a regular Hf-O bond near the interface of orthorhombic Hf0.5Zr0.5O2(100) on amorphous Al2O3, 0.0 Å into the amorphous Al2O3 from interface 1, total charge 0, reaction: among the atoms of Hf-O + H2, a step that breaks Hf-O and H-H and forms Zr-H, Al-H and O-H; DFT-r2SCAN (remark: one path at one site in one model; not checked against measurements); energy change from the isolated neutral site and gaseous H<sub>2</sub> to the initial state 0.29 eV; final-state energy on the reaction path, measured from the unreacted neutral site and isolated H<sub>2</sub> 0.95 eV
oxygen vacancy near the a-La<sub>2</sub>O<sub>3</sub>/a-SiO<sub>2</sub> interface, 5.9 Å into the amorphous SiO2 from interface 1, total charge 0, reaction: Si-Si + H2 → Si-H + H-Si; r2SCAN+rVV10 (remark: one path at one site in one model; not checked against measurements); energy change from the isolated neutral site and gaseous H<sub>2</sub> to the initial state -0.15 eV; apparent reaction barrier measured from the isolated neutral site and gaseous H<sub>2</sub> 1.81 eV; final-state energy on the reaction path, measured from the unreacted neutral site and isolated H<sub>2</sub> -0.80 eV
near-interface oxygen vacancy in a-HfO<sub>2</sub>/a-SiO<sub>2</sub>, structural model 2, 1.8 Å into the amorphous HfO2 from interface 1, total charge 0, reaction: among the atoms of the O vacancy + H2, a step that breaks Hf-O, Hf-O, Hf-H, Hf-H, Hf-O and Hf-O and forms Hf-H, Hf-H, Hf-O and Hf-H; r2SCAN+rVV10 (remark: one path at one site in one model; not checked against measurements); energy change from the isolated neutral site and gaseous H<sub>2</sub> to the initial state -1.14 eV; final-state energy on the reaction path, measured from the unreacted neutral site and isolated H<sub>2</sub> -1.88 eV
an O vacancy near the interface of HfO2 on Ga-terminated GaAs(001), 0.1 Å into the GaAs from interface 1, the upper cation-terminated (001) face of GaAs against HfO2, total charge 0, reaction: the O vacancy + H2 → 2 H on its cations; RPBE (remark: one path at one site in one model; not checked against measurements); energy change from the isolated neutral site and gaseous H<sub>2</sub> to the initial state 0.71 eV; apparent reaction barrier measured from the isolated neutral site and gaseous H<sub>2</sub> 2.21 eV
oxygen vacancy near the SiO<sub>2</sub>/Ge(001) interface, 0.5 Å into the amorphous SiO2 from interface 1, total charge 0, reaction: Si-Ge + H2 → Si-H + H-Ge; DFT-r2SCAN (remark: one path at one site in one model; an end point may not be fully relaxed; may include a change elsewhere in the stack; the path dips below its start; the reactants have a lower arrangement; not checked against measurements); energy change from the isolated neutral site and gaseous H<sub>2</sub> to the initial state 0.94 eV
oxygen vacancy near the SiO<sub>2</sub>/Si(110) interface, 0.1 Å into the Si from interface 1, total charge 0, reaction: Si-Si + H2 → Si-H + H-Si; DFT-r2SCAN (remark: one path at one site in one model; not checked against measurements); energy change from the isolated neutral site and gaseous H<sub>2</sub> to the initial state 0.04 eV; apparent reaction barrier measured from the isolated neutral site and gaseous H<sub>2</sub> 2.23 eV; final-state energy on the reaction path, measured from the unreacted neutral site and isolated H<sub>2</sub> -0.17 eV
an O vacancy near the interface of amorphous HfO2 on monolayer WS2, 6.1 Å into the amorphous HfO2 from interface 1, total charge 0, reaction: the O vacancy + H2 → 2 H on its cations; r2SCAN+rVV10 (remark: one path at one site in one model; the H2 is bound to the site; not checked against measurements); energy change from the isolated neutral site and gaseous H<sub>2</sub> to the initial state 0.11 eV; apparent reaction barrier measured from the isolated neutral site and gaseous H<sub>2</sub> 0.18 eV; final-state energy on the reaction path, measured from the unreacted neutral site and isolated H<sub>2</sub> -1.39 eV
O vacancy near the a-SiO<sub>2</sub>/monolayer-MoS<sub>2</sub> interface, 8.0 Å into the amorphous SiO2 from interface 1, total charge 0, reaction: Si-Si + H2 → Si-H + H-Si; HSE06+D3(BJ) (remark: one path at one site in one model; may include a change elsewhere in the stack; not checked against measurements); energy change from the isolated neutral site and gaseous H<sub>2</sub> to the initial state 0.12 eV; apparent reaction barrier measured from the isolated neutral site and gaseous H<sub>2</sub> 2.25 eV; final-state energy on the reaction path, measured from the unreacted neutral site and isolated H<sub>2</sub> -0.86 eV